Computed values

crystal, symmetry, method, computed E_gap [eV]
rhombohedral Al7O3N5, R3m, DFT-HSE06, 3.63